InAl3P2SbAs (Cm) ((100) plane strained biaxially by +2%) was studied in optPBE-vdW, where its hole effective mass m_h* harmonically averaged over directions equals 0.223 m₀.
Within r²SCAN, Ca3HfTiO7 (I4mm) is found to have a hole effective mass m_h* harmonically averaged over directions of 1.355 m₀.
BiY2FeO6 (R3) was studied in r²SCAN (remark: not the ground state), where its hole effective mass m_h* harmonically averaged over directions equals 1.702 m₀, its G_Hill equals 49.51 GPa, its Young's modulus E in the Hill approximation equals 132.7 GPa, its C11 equals 250.7 GPa, its C12 equals 138.5 GPa and its C13 equals 102.7 GPa.
SnZnTe2 (P3m1) was studied in HSE06+D3(BJ) (remark: doubtful: the gap is so narrow that the bands may be inverted), where its hole effective mass m_h* harmonically averaged over directions equals 0.156 m₀.
Within rVV10, C10H15N3O8 (P1) (at 2 GPa) (remark: doubtful) is found to have a hole effective mass m_h* harmonically averaged over directions of 5.070 m₀.
Within mBJ, HfSi2O6 (C222) (at 20 GPa) is found to have a hole effective mass m_h* harmonically averaged over directions of 1.371 m₀.
HgGa2SSe3 (P1) was studied in GGA-PBEsol, where its hole effective mass m_h* harmonically averaged over directions equals 0.254 m₀.
Within rSCAN, K3AlF6 (I4/mmm) (remark: doubtful) is found to have a hole effective mass m_h* harmonically averaged over directions of 6.486 m₀.
Rb2KAu3Sb2 (R-3m) (on the lattice of Rb2KAg3Sb2) was studied in GGA-PBEsol (remark: doubtful), where its hole effective mass m_h* harmonically averaged over directions equals 0.522 m₀.
Within HSE06, K2H2Te (C2/c) (remark: doubtful) is found to have a hole effective mass m_h* harmonically averaged over directions of 4.720 m₀.
Ca4MgCdP2As2 (Cm) ((001) plane strained biaxially by +0.5%) was studied in r²SCAN, where its hole effective mass m_h* harmonically averaged over directions equals 0.955 m₀, its ΔE vs. the undeformed cell equals 0.365 meV atom⁻¹ and its ⟨σ_∥⟩ (tension positive) equals 0.540 GPa.
Within r2SCAN+D3(BJ), HgInTeI (P3m1) ((0001)-plane biaxial strain: +1.6%, cell clamped out of plane) is found to have a hole effective mass m_h* harmonically averaged over directions of 0.349 m₀, a ΔE vs. the undeformed cell of 3.181 meV atom⁻¹ and a ⟨σ_∥⟩ (tension positive) of 0.841 GPa.
Within TASK, ScGe2BiTe5 (P3m1) ((0001)-plane biaxial strain: -3%, cell clamped out of plane) is found to have a hole effective mass m_h* harmonically averaged over directions of 0.091 m₀.
Within LDA, CS2 (P42/mnm) (at a pressure of 4 GPa) (remark: doubtful) is found to have a hole effective mass m_h* harmonically averaged over directions of 0.559 m₀.
Al6BAs7 (R3m) (on the lattice of Al6BP7) was studied in r²SCAN, where its hole effective mass m_h* harmonically averaged over directions equals 0.297 m₀.
Within SOGGA, Na2TaBiO6 (R3) is found to have a hole effective mass m_h* harmonically averaged over directions of 3.719 m₀.
BaSiTe3 (C2/m) was studied in GGA-PBEsol, where its hole effective mass m_h* harmonically averaged over directions equals 0.325 m₀.
LiBSe2 (I-42d) (under uniaxial strain of -1% in the [001] direction) was studied in LDA, where its hole effective mass m_h* harmonically averaged over directions equals 0.355 m₀, its optical transition energy (median) equals 5.804 eV, its ΔE vs. the undeformed cell equals 0.180 meV atom⁻¹ and its uniaxial tensile stress (negative in compression) equals -0.309 GPa.
ordered W0.5Mo0.5O3 (R3m) ((0001) plane strained biaxially by -1.5%) was studied in GGA-PBEsol (remark: doubtful), where its hole effective mass m_h* harmonically averaged over directions equals 1.684 m₀.
PbSnS2 (Amm2) ((001) plane strained biaxially by -1%) was studied in rVV10, where its hole effective mass m_h* harmonically averaged over directions equals 0.221 m₀, its ΔE vs. the undeformed cell equals 1.992 meV atom⁻¹ and its ⟨σ_∥⟩ (tension positive) equals -1.244 GPa.
WMo3S6Se2 (Imm2) was studied in optB88-vdW, where its hole effective mass m_h* harmonically averaged over directions equals 0.793 m₀.
Within r²SCAN, Zn3STe2 (P3m1) (under uniaxial strain of -0.5% in the [1-100] direction) is found to have a hole effective mass m_h* harmonically averaged over directions of 0.327 m₀.
Within r²SCAN, BaSrH2Br4 (P1) (P1 configuration, 67% heteroatomic pairs) is found to have a hole effective mass m_h* harmonically averaged over directions of 3.821 m₀ and a total energy with respect to the Pm-ordered phase of 1.873 meV atom⁻¹.
Within GGA-PBEsol, CuZn2AlTe4 (Aem2) (remark: doubtful) is found to have a hole effective mass m_h* harmonically averaged over directions of 0.212 m₀.
C6H9N3S2 (P21) ((001) plane strained biaxially by -1.2%) was studied in r2SCAN-L (remark: doubtful), where its hole effective mass m_h* harmonically averaged over directions equals 8.589 m₀.
Within r²SCAN, CoAsO4 (P2/m) is found to have a hole effective mass m_h* harmonically averaged over directions of 3.959 m₀.
Within rVV10, C20H16Br2 (P-1) (at a pressure of 6 GPa) (remark: doubtful: the cell isn't fully relaxed) is found to have a hole effective mass m_h* harmonically averaged over directions of 1.709 m₀.
Nb2O5 (P-1) was studied in GLLB-SC, where its hole effective mass m_h* harmonically averaged over directions equals 1.119 m₀.
Within rVV10, C14H14Cl2ZnN2O (P-1) (remark: doubtful) is found to have a hole effective mass m_h* harmonically averaged over directions of 2.039 m₀.
MgSiN2 (Cm) was studied in HSE06 (remark: doubtful), where its hole effective mass m_h* harmonically averaged over directions equals 1.242 m₀.
In2GaAlO6 (Cm) ((010)-plane biaxial strain: +1%, cell clamped out of plane) was studied in GGA-PBEsol (remark: doubtful), where its hole effective mass m_h* harmonically averaged over directions equals 3.449 m₀.
InSH (Pm) (+2% strain along [001], no Poisson relaxation) was studied in SCAN+rVV10, where its hole effective mass m_h* harmonically averaged over directions equals 2.573 m₀.